Calculated properties

HSE06 run on triclinic Mg2Zn3CdO6 (P1) (remark: doubtful: it includes the strain energy of another functional's geometry) finished: ΔE_mix vs. Cc MgZn2O3 and Cc MgCd2O3 = 11.43 meV atom⁻¹